Computed values

orthorhombic GeO8SiSn2 in Cmmm, +1.5% biaxial strain parallel to (001)
functional: DFT-HSE06
theoretical smallest valence-to-conduction band gap at the same k-point: 2.671 eV

zinc-blende SiGe in F-43m, +2.4% biaxial strain in the (110) plane
functional: DFT-HSE06
theoretical smallest valence-to-conduction band gap at the same k-point: 1.503 eV

corundum-type In2O3, sheared by +1.5% between the [1-100] and [0001] axes
functional: HSE06@PBE
theoretical smallest valence-to-conduction band gap at the same k-point: 2.676 eV
measured: unstrained In2O3 (cubic, Ia-3): band gap 2.8 eV (direct)

BaPbTi2O6 in Pmm2
functional: PBE0
theoretical smallest valence-to-conduction band gap at the same k-point: 4.702 eV

rhombohedral MoS2, pressure: 6 GPa
functional: TPSS
theoretical smallest valence-to-conduction band gap at the same k-point: 1.837 eV

ZnSnAs2 in P3m1
functional: PBE0
theoretical smallest valence-to-conduction band gap at the same k-point: 0.517 eV
measured: ZnSnAs2 (I-42d): band gap 0.73 eV

C2SbTa, ultrathin sheet
functional: WC
theoretical smallest valence-to-conduction band gap at the same k-point: 1.991 eV

rhombohedral Ag2NbO6Ta in R3, pressure: 6 GPa
functional: HSEsol
theoretical smallest valence-to-conduction band gap at the same k-point: 2.803 eV

hexagonal ClLi in P63mc, sheared by +3% between the [0001] and [11-20] axes
functional: GW (G0W0@PBE)
theoretical smallest valence-to-conduction band gap at the same k-point: 8.891 eV
measured: unstrained ClLi (rock salt, Fm-3m): band gap 9.4 eV (mostly low-temperature values)

α-GeTe in R3m, +1.5% biaxial strain in the (0001) plane
functional: DFT-PBE
theoretical smallest valence-to-conduction band gap at the same k-point: 0.733 eV

monoclinic Li2O3Se in Cc
functional: DFT-r2SCAN
theoretical smallest valence-to-conduction band gap at the same k-point: 4.436 eV

cubic Al3InP4 in P-43m, +1% biaxial strain parallel to (001)
functional: B3LYP
theoretical smallest valence-to-conduction band gap at the same k-point: 3.033 eV

rhombohedral LiNaNb2O6 in R32
functional: HSE06@PBE
theoretical smallest valence-to-conduction band gap at the same k-point: 4.220 eV

SrCaF4 in R-3m
functional: GLLB-SC
theoretical smallest valence-to-conduction band gap at the same k-point: 12.96 eV

monoclinic O3RbTa, [010] axis strained by +3.6%, remaining dimensions unchanged
functional: HSE06@PBE
theoretical smallest valence-to-conduction band gap at the same k-point: 5.325 eV

hexagonal S2SnZn in P-6m2
functional: DFT-HSE06
theoretical smallest valence-to-conduction band gap at the same k-point: 1.222 eV